DFT results

## MoAlC (space group P4/nmm)
PBEsol+DMFT results
largest lasting magnetic moment of any d shell in the paramagnetic regime: 0.064 μB
largest unscreened (instantaneous) d-shell local moment: 1.728 μB
quasiparticle mass renormalization: 1.065

## TiCoCuAl (space group Pmmm)
OFR2 results
ΔEf: -0.33 eV atom⁻¹

## K2GeClBr3 (space group Immm)
DFT (r2SCAN) results
mean atomic volume: 33.4 Å3/atom

## SnSi₇ (space group Pmm2), external pressure of 0.5 GPa
LAK results
mean atomic volume: 22.0 Å3/atom

## Cs₂NaLi₃F₆ (space group C2)
r²SCAN+D3(BJ)-ATM results
ΔEf: -3.01 eV atom⁻¹

## Ru₄Hf₃Si (space group Im3̄m)
hybrid DFT (HSE06) results
density of states N(E) averaged over approximately EF ± 0.4 eV: 0.075 states/eV per atom

## NiAs-type magnesium selenide (space group P6₃/mmc), +1.5% (0001) biaxial strain
DFT (PBEsol) results
remark: without LO-TO splitting
top zone-centre optical mode: 366 1/cm

## Mg₂SeTe (space group P3m1)
DFT (PBEsol) results
remark: without LO-TO splitting
top zone-centre optical mode: 292 1/cm

## NaAg₂ScCl₆ (space group R3)
hybrid DFT (HSE06) results
theoretical direct gap Eg,dir: 4.574 eV

## Cu₃MoAs₂ (space group P4̄m2)
DFT-LDA results
mean atomic volume: 14.0 Å3/atom

## Cu₂Ga₃ (space group P3̄m1), +0.75% uniaxial strain parallel to [0001]
PET-OMAD-S (machine-learned potential) results
lowest optical phonon frequency at Γ (imaginary shown as negative): 76.69 1/cm

## CoIr3Sb4TeSe3 (space group R3)
hybrid DFT (HSE06) results
maximum zone-centre vibrational frequency of the computational cell: 255.8 1/cm
ΔH_mix relative to Ir₄Sb₄TeSe₃ (R3) and Co₄Sb₄TeSe₃ (R3): 15.45 meV/atom

## GaAlB₂Sb₄ (space group Amm2)
vdW-DF2 results
ΔEf: 0.26 eV atom⁻¹

## LuSbO₄ (space group P2/c)
AM05 results
me*: 0.37 mₑ

## CsRbPtH2 (space group R3m)
DFT (PBEsol) results
Hill-averaged shear modulus GH: 4.90 GPa
E_VRH: 13.16 GPa
elastic stiffness coefficient c11: 21.92 GPa
elastic stiffness coefficient c12: 12.71 GPa
elastic stiffness coefficient c13: 8.50 GPa

## Sc₃AlN₄ (space group Pm3̄m), -2.25% uniaxial strain parallel to [001]
DFT (PBEsol) results
theoretical bandgap energy: 0.15 eV